Calculated properties

Within vdW-DF2, monoclinic Cu3Ag3Co2 in C2/m is found to have a magnetic moment of 0.4 μB per atom.

The (101) surface plane of tetragonal GaFe5Ti4 in P4/mmm (8.6 Å thin film) was studied in r2SCAN+rVV10 (remark: doubtful), where its magnetic moment equals 0.6 μB per atom.

Within PBEsol, the (11-20) surface plane of rhombohedral Ni3PtCo in R3m (6.4 Å thin film) is found to have a magnetic moment of 0.9 μB per atom.

monoclinic NiPtPdCo6 in Cm was studied in PBEsol, where its magnetic moment equals 1.3 μB per atom.

Within r2SCAN, a slab cut parallel to the (100) plane of Ca4Sr8Ba (thickness t ≈ 7 Å (ordered-cell indices), Eu substitution at the outermost Ca sites) is found to have a magnetic moment of 1.3 μB per atom.

Within HSE06, the (101) surface plane of tetragonal Co7Mn3 in P4/mmm (4.8 Å thin film) (remark: not the ground state; doubtful) is found to have a magnetic moment of 2.5 μB per atom.

Within HSE06, Zr3US4Se4 in Pm is found to have a magnetic moment of 0.2 μB per atom.

Within HSE06, the (001) surface plane of monoclinic americium diiodide (AmI2) in P21/c (11.4 Å thin film) is found to have a magnetic moment of 2.3 μB per atom.

Within HSE06, a slab cut parallel to the (110) plane of AlCo2Ru (~8 Å thick, outermost Al replaced by Ga) is found to have a magnetic moment of 1.3 μB per atom.

The (100) surface plane of tetragonal SnCrO4 in I-4m2 (3.8 Å thin film) was studied in HISS, where its magnetic moment equals 0.3 μB per atom.

The (100) surface of Pt2NiZn in I4/mmm (9.7 Å film) was studied in LDA, where its magnetic moment equals 0.2 μB per atom.

tetragonal InPd2Pu2 in P4/mbm was studied in PBEsol (remark: not the ground state), where its magnetic moment equals 2.2 μB per atom.

The (001) surface plane of tetragonal AlNi8 in I4/mmm (5.2 Å thin film) was studied in LDA, where its magnetic moment equals 0.4 μB per atom.

Within r2SCAN, the (100) surface of YFe2GeP in I4mm (7.7 Å film) is found to have a magnetic moment of 0.9 μB per atom.

The (11-20) surface of Co3PtCu3 in R3m (3.8 Å film) was studied in vdW-DF2, where its magnetic moment equals 0.8 μB per atom.

monoclinic BiRuPb2O6 in P21/c was studied in LDA (remark: not the ground state), where its magnetic moment equals 0.2 μB per atom.